crystal, symmetry, theory, remark, formation energy per atom [eV atom⁻¹]
Sn2SSe, R-3m, PBEsol, -, -0.45
HfN2Zr, Fdd2, PET-OMat-S (machine-learned potential), -, -1.77
spinel LiTi2O4, Fd-3m, MACE-MPA-0 (machine-learned potential), -, -3.00
TaMo3S8, P-6m2, r²SCAN+D3(BJ), -, -1.11
IrRh2Al, P4/mmm, PET-OMat-S (machine-learned potential), -, -0.42
N5Nb3TaV, Cm, PET-OMat-S (machine-learned potential), -, -1.15
O6Pb2ScTa, Pmm2, LAK, -, -2.70
N4Nb3Ta, Pmm2, PBEsol, -, -1.35
HgS6Zn5, P3m1, PBE, -, -0.71
Co3PdRuSi10, Imm2, r2SCAN, -, -0.34
SeTe8, C2, PBEsol, -, -0.01
SnTe5, Cmcm, PET-MAD-S 1.6 (machine-learned potential), doubtful: it includes the strain energy of another functional's geometry, 0.08
CGeSn2, P-6m2, rev-vdW-DF2, -, 1.31
PbSeTeZn, Pmm2, r²SCAN+D3(BJ), doubtful: it includes the strain energy of another functional's geometry, -0.41
CNTi4V2, P-3m1, r2SCAN, -, -0.65
CaIn2Al2, Imm2, PBEsol, -, -0.16